Calculated properties

Zn₄MgTe₂Se₃ (space group No. 1) by DFT (PBEsol) → average volume per atom 25.3 A^3/atom
HfZrSe₂Te₂ (space group No. 10) by vdW-DF3-opt2 → average volume per atom 27.8 A^3/atom